Calculated properties

magnesium- and vanadium-codoped wurtzite AlN, with 33.3% and 16.7% of cation sites occupied, respectively, stress-free, one quasi-random Al24Mg16V8N48 cell / r2SCAN+rVV10 / mean q<sub>B</sub>(Al): 2.49 e / mean q<sub>B</sub>(V): 1.99 e / mean q<sub>B</sub>(Mg): 1.69 e / mean q<sub>B</sub>(N): -2.14 e